DFT results

## gas-phase reaction ZrCl4(NH3) → ZrCl4 + NH3
a collision-limit estimate on ωB97M(2)//PBE0-D3(BJ) results
remark: not checked against measurements
log10 of an upper bound on the high-pressure rate constant in s⁻¹ (200 °C): 6.6
log10 of an upper bound on the high-pressure rate constant in s⁻¹ (300 °C): 8.4
log10 of an upper bound on the high-pressure rate constant in s⁻¹ (400 °C): 9.6